First-principles data

formula; space group; system; functional; remark; result
Ge(100)-(2×1) with coadsorbed OH and H (one pair per dimer, all OH along one edge of the dimer row); -; band of the Ge-O stretch of OH bonded to Ge (one mode per cell) at the reacting site after the step O-H* + Hf(NEtMe)4 → O-Hf(NEtMe)3* + HNEtMe, 1.3 nm² per periodic cell; r2SCAN+rVV10; "not checked against measurements; this method's intensities are noisy on Si and Ge, and weak ones by twofold or more; the product may have lower forms"; infrared intensity per cell for polarization perpendicular to the surface 13 km/mol
gas-phase dissociative electron attachment e⁻ + ZrCpMe → ZrCp⁻ + CH3; -; -; PBE0-D3(BJ)//ωB97X-D3(BJ); not checked against measurements; thermochemical onset at 0 K 2.31 eV
hydroxylated α-cristobalite SiO2(101) (single silanols, 4.9 OH/nm²); -; "O atom (in a molecule with no bond to the surface; bonded to H and O; accepting an H bond from O) of intact adsorbed H2O2, coverage = 0.61/nm2"; PBEsol ΔSCF on r2SCAN+rVV10 geometries; "not checked against measurements; less sure, as electrons probably drifted into a level that the hole pulls down"; O 1s XPS chemical shift vs. O bonded to both H and O in the free H2O2 molecule -0.01 eV
TaC; Fm-3m; randomly placed Ta vacancies, 2.9 per 100 lattice sites, or 6% of the Ta sites, atoms at rest, averaged over directions; r2SCAN + Kubo-Greenwood on PBEsol geometries; not checked against measurements; "residual electrical resistivity 34.4 μΩ·cm; residual resistivity per unit defect concentration 12 μΩ cm per % of sites"
the reaction Si(CH3)2(OCH(CH2N(CH3)2)(CH3))* → dmap* + Si(CH3)2* on Cu(111); -; dmap: 1-dimethylamino-2-propoxide; harmonic transition-state theory on rev-vdW-DF2; this method missed its lab check on barriers; "base-10 logarithm of the forward reaction rate constant in s⁻¹ at 200 °C 1.6; base-10 logarithm of the forward reaction rate constant in s⁻¹ at 300 °C 3.6; base-10 logarithm of the forward reaction rate constant in s⁻¹ at 400 °C 5.1; log10 of the site-normalized backward rate constant in s⁻¹ at unit coverages, 300 °C 8.8"
polar orthorhombic (Pca21) ZrO2 with La on 6.25% of the cation sites and compensating vacancies on 1.56% of the O sites; -; (001) film at 0% biaxial strain, one quasi-random Zr30La2O63 cell, single domain, axis 1 the long one and 3 along the polarization as counted from fluorite; DFT-LDA; not checked against measurements; "elastic constant C11 366 GPa; elastic constant C22 361 GPa; elastic constant C33 353 GPa; elastic constant C23 128 GPa; elastic constant C13 125 GPa; elastic constant C12 152 GPa"
Ni(CO)2 adsorbed on Ni/Si-terminated NiSi(111); -; -; rev-vdW-DF2; -; "smallest bond length between Ni of the adsorbate and Si of the surface 2.39 Å; d_min(Ni_ads-Ni_surf) 2.71 Å; maximum Ni–C bond distance in the adsorbate 1.81 Å; adsorbate C–O bond length 1.15 Å"
an antiparallel bilayer of HfS2 in AbC AcB stacking; -; under a vertical pressure of 1 GPa, sites lettered from the bottom, anions in capitals; rev-vdW-DF2; not checked against measurements; "dipole potential step (upper vacuum relative to lower vacuum) 50.1 mV; interlayer shear mode frequency in the rigid-layer approximation 16.2 1/cm; out-of-plane rigid-layer mode frequency 38.5 1/cm; ΔV (electrostatic potential averaged over atomic sites, top layer − bottom layer) 39.4 mV"